Computed values

Calculations on Rb2BiO3 (C2) with r²SCAN yield a ρ of 6.26 g/cc, a formation energy with respect to competing phases of 57 meV/atom and a cohesive energy of 3.41 eV atom⁻¹.
Calculations on MgGe(BO3)2 (R-3) with r²SCAN yield an E_form of -2.5 eV atom⁻¹.
With r²SCAN, we obtain for LuPaIr2 (Amm2) a net magnetic moment μ of 0.0 μ_B/atom.
Calculations on YHfRhAs2 (R3m) with r²SCAN yield a net magnetic moment μ of 0.0 μ_B/atom.
Calculations on EuRh2As2 (I4/mmm) with r²SCAN yield a cell volume per atom of 19 Å3/atom.
With r²SCAN, we obtain for Be5Cl6F4 (I-4) a cell volume per atom of 23 Å3/atom.
Calculations on Zr2O (P312) with r²SCAN yield a ρ of 6.85 g/cc, a formation energy with respect to competing phases of 28 meV/atom, a cohesive energy of 6.70 eV atom⁻¹ and an electronic density of states at the Fermi level N(EF) of 0.39 per eV per atom.
With r²SCAN, we obtain for ZnAlPSe (Pmn21) an ion-clamped dielectric constant (r²SCAN) of 6.82.
With GGA-PBE, we obtain for UAgP (P63/mmc) an E_form of -0.1 eV atom⁻¹.
Calculations on PdAu2Bi3 (P63mc) with r²SCAN yield a B0 of 81 GPa.
With r²SCAN, we obtain for Cs2HgHfO4 (P4/mmm) a cell volume per atom of 19 Å3/atom.
With r2SCAN+U, we obtain for TiVO4 (P212121) a ρ of 4.97 g/cc and a formation energy with respect to competing phases of 122 meV/atom.
With HSEsol, we obtain for CsTlCd2Br6 (Fm-3m) a calculated bandgap of 1.9 eV.
Calculations on Cs7Ag2Cl10 (I-4m2) with r2SCAN+rVV10 yield a calculated bandgap of 0.0 eV.
With r2SCAN+D4, we obtain for (C4H4N2)(C2Cl2) (P-1) a net magnetic moment μ of 0.0 μ_B/atom.
Calculations on BaAg2Se2 (P-3m1) with r2SCAN+rVV10 yield a cell volume per atom of 26 Å3/atom.